Computed values

With r²SCAN, we obtain for SrMg4Au5 (P4/mmm) an absorption of a small sphere in water (400 to 700 nm) of 13 μm²/μm³ and an absorption of a small sphere in water (700 to 1350 nm) of 2.5 μm²/μm³. Calculations on Ni5Ir (P-62m) with r2SCAN + spin-orbit coupling yield a magnetic anisotropy constant of -11.8 MJ/m³, a magnetic anisotropy energy of -0.83 meV per magnetic atom and a spin magnetisation of 0.80 T. With r²SCAN, we obtain for Sc3MgC (Pmmm) a mean Bader basin volume (Sc) of 15.9 Å³, a mean Bader basin volume (Mg) of 33.2 Å³ and a mean Bader basin volume (C) of 19.5 Å³. With r²SCAN, we obtain for YCoIr (Imma) an interband ε2 (3 eV) of 15 and an interband ε2 (5 eV) of 8.1. With r²SCAN, we obtain for GdMg2MnH8 (P-3m1) an energy above hull of 8 meV/atom, a cohesive energy of 2.84 eV/atom and a density of 4.33 g/cm³. With r²SCAN, we obtain for YScAl (Cmcm) a formation energy of -0.3 eV/atom. Calculations on Y3IrO6 (R-3) with r²SCAN yield a distance to the next valence band of 0.01 eV. Calculations on Ba2Mg3In4Al (P-4m2) with r²SCAN yield a reflectance (450 nm) of 60 %, a reflectance (550 nm) of 55 %, a reflectance (633 nm) of 51 % and a reflectance (650 nm) of 50 %.